DFT results

* zinc-blende ZnS (F-43m), W on Zn's site: HSE06 (remark: spin-orbit coupling matters here, and is left out; less sure for a partly filled d or f shell; the host's gap may be too narrow) (2+/1+) charge transition level above the VBM 1.51 eV, (2+/1+) charge transition level below the CBM 1.86 eV, (1+/0) charge transition level above the VBM 2.41 eV, (1+/0) charge transition level below the CBM 0.97 eV, (0/1-) charge transition level above the VBM 3.26 eV, (0/1-) charge transition level below the CBM 0.12 eV
* Cl on N's site beside a vacancy of N in free-standing monolayer h-BN: rev-vdW-DF2 (remark: such values missed their lab check) (2+/1+) charge transition level above the VBM -2.08 eV, absolute (+2/+1) transition level (vacuum level = 0) -8.05 eV, (1+/0) charge transition level above the VBM 0.64 eV, absolute (+1/0) transition level (vacuum level = 0) -5.33 eV, (0/1-) charge transition level above the VBM 2.80 eV, absolute (0/-1) transition level (vacuum level = 0) -3.17 eV
* α-Al2O3 (R-3c), Ge on Al's site next to a vacancy of O, net spin 0 μB at charge -1 and 1 μB at charge -2: DD-r2SCAN (1-/2-) charge transition level above the VBM 7.38 eV, (1-/2-) charge transition level below the CBM 2.76 eV
* α-quartz SiO2 (P3221), C on O's site next to Mg on Si's site, in its lowest form at each charge: r2SCAN (remark: depends on the cell's size; the spin is unsure; not checked against measurements) (1+/0) charge transition level above the VBM 3.39 eV, pressure dependence of the (+1/0) level above E<sub>V</sub>, d(E<sub>T</sub> − E<sub>V</sub>)/dP 144 meV/GPa, pressure coefficient of the (+1/0) transition level relative to the conduction band, as depth below the CBM -51 meV/GPa
* rock-salt MgO, vacant O site (Va<sub>O</sub>), total spin moment of 0 μB in the +2 charge state and 1 μB in the +1 charge state: HSE06 (2+/1+) charge transition level above the VBM 2.56 eV, (2+/1+) charge transition level below the CBM 3.98 eV
* ordered Ga<sub>0.125</sub>Al<sub>0.875</sub>N (Cm, #8), interstitial Pt atom (Pt<sub>i</sub>), ordered alloy: HSE06 (remark: a lower state may be missing; not converged with the cell's size; spin-orbit coupling matters here, and is left out; less sure for a partly filled d or f shell; a charge may not be stable; the host's gap may be too narrow; this method missed its lab check) (0/1-) charge transition level above the VBM 4.46 eV, (0/1-) charge transition level below the CBM 0.77 eV
* P_Se in free-standing monolayer 2H-WSe<sub>2</sub> under 2% biaxial compressive strain: dielectric-dependent range-separated hybrid r2SCAN (remark: depends on the cell's size; such values missed their lab check) (0/1-) charge transition level above the VBM 0.81 eV, (0/1-) charge transition level below the CBM 1.86 eV, absolute (0/-1) transition level (vacuum level = 0) -4.89 eV
* zinc-blende GaP (F-43m), vanadium (V, which isn't a vacancy) on Ga's site, net spin 2 μB at charge 0 and 3 μB at charge -1: r2SCAN (remark: this method missed its lab check) (0/1-) charge transition level above the VBM 1.44 eV, (0/1-) charge transition level below the CBM 0.40 eV